With r2SCAN, we obtain for ZrYb₄N₄(31-2) surface in C2/m, #12 a work function Φ of 2.61 eV.